Calculated properties

crystal; space group; method; result; lab value
VReO₆ (vanadium rhenium oxide); R3; HSE06; computed least direct gap 3.51 eV; -
Ni₂TaAl intermetallic; Fm3̄m; r2SCAN; "density 10.34 g/cm³; energy above competing phases 13 meV/atom; cohesive energy 5.69 eV/atom; states at Fermi level 0.51 per eV per atom"; -
Sc6CdZnN2; Fm-3m; r2SCAN; net magnetic moment 0.00 μB/atom; -
AlF3; P42/mnm; r2SCAN; "density 3.38 g/cm³; energy above competing phases 54 meV/atom; cohesive energy 5.37 eV/atom"; AlF3 (R-3c): density = 3.197 g/cm³ (293 K), cohesive energy = 2067.5 kJ/mol, or 5.3571 eV per atom (298 K, standard enthalpy of atomisation)